Crystal; Space group; System; Theory; Remark; Surface energy [J/m2]
HfNi2Si2; I4/mmm; (100) surface, 7.4 Å film; revPBE; doubtful: it includes the strain energy of another functional's geometry; 2.06
Ti-Ta-W-Mo compound TiTaWMo; No. 35; (010) facet, slab thickness = 6.8 Å; SevenNet-l3i5 (machine-learned potential); -; 2.13
AgCoO2; R-3m; (11-20) surface, 4.3 Å film; DFT (PBEsol); -; 1.58
NaSnSb; P63mc; (10-10) surface, 3.7 Å film; DFT (PBEsol); -; 0.44
indium tungsten oxide (In2WO6); No. 136; (001) facet, slab thickness = 14.5 Å; DFT (r2SCAN); -; 1.40
hexagonal Ni3Sn; -; (0001) facet, slab thickness = 8.4 Å; RPBE; doubtful: it includes the strain energy of another functional's geometry; 1.07
HgGeSb2; No. 160; (11-20) facet, slab thickness = 9.0 Å; DFT (r2SCAN); doubtful: it includes the strain energy of another functional's geometry; 0.29
Zn5S2Se3; No. 119; (100) facet, slab thickness = 8.0 Å; PBE+D3(BJ); doubtful: it includes the strain energy of another functional's geometry; 0.57